crystal & system & theory & shortest bond length Mo-O [Å] & longest bond length Mo-O [Å] & shortest bond length Mo-Mo [Å] & longest bond length Mo-Mo [Å] & bond length Mo-O (to the adsorbate) [Å] \\
\hline
0.5 ML O(3-fold hollow)/Mo(110)-(2×1) & surface Mo atom (bonded to 2 O and 10 Mo, and to O of the adsorbate; 1.1 Å below the adsorbate-free surface's top heavy atom) beside intact adsorbed acetone, at a coverage of 0.89/nm² & r2SCAN+rVV10 & 2.05 & 2.09 & 2.62 & 3.18 & 2.26 \\